First-principles data

- monoclinic Au5Ag (P2/m), (001) biaxial strain, ε = +2.4%: PBEsol (remark: doubtful) energy difference ΔE with respect to the unstrained lattice 14.44 meV per atom
- PbSiGe2 (P3m1), +1.5% biaxial strain in the (0001) plane: PET-MAD-S 1.6 (machine-learned potential) energy difference ΔE with respect to the unstrained lattice 4.183 meV per atom, average in-plane stress (tensile positive) 1.663 GPa
- anatase titanium(IV) oxide (I41/amd), (100) biaxial strain, ε = -1.6%: CHGNet 0.3.0 (machine-learned potential) energy difference ΔE with respect to the unstrained lattice 3.925 meV per atom, average in-plane stress (tensile positive) -3.589 GPa
- Zn5SSe3Te (Imm2), +3% biaxial strain in the (001) plane, other dimensions held: Stillinger-Weber (force field) energy difference ΔE with respect to the unstrained lattice 22.78 meV per atom, average in-plane stress (tensile positive) 4.884 GPa
- Cd5Hg3S7Se (R3m), +4.5% uniaxial strain along [0001]: PBE energy difference ΔE with respect to the unstrained lattice 10.68 meV per atom, uniaxial stress σ (positive in tension) 2.913 GPa
- monoclinic ScGa2AlN4 (Pm), +2% [010] uniaxial strain: PBE energy difference ΔE with respect to the unstrained lattice 3.407 meV per atom, uniaxial stress σ (positive in tension) 4.492 GPa
- cubic strontium (Im-3m), (001) biaxial strain, ε = +1.6%: PET-MAD-S 1.6 (machine-learned potential) energy difference ΔE with respect to the unstrained lattice 0.385 meV per atom, average in-plane stress (tensile positive) 0.095 GPa
- orthorhombic InGaAlN3 (Cmc21), (010) plane strained biaxially by +1.5%, remaining dimensions unchanged: CHGNet 0.3.0 (machine-learned potential) energy difference ΔE with respect to the unstrained lattice 5.784 meV per atom, average in-plane stress (tensile positive) 4.806 GPa